Q: What does r2SCANh give for Ga15Sn8IrO40 in Pm, No. 6?
A: The computed energy gap including spin-orbit interaction is 1.32 eV, the crystal density is 6.20 g/cc and the decomposition energy ΔE_d (compound minus competing phases) is 102 meV per atom.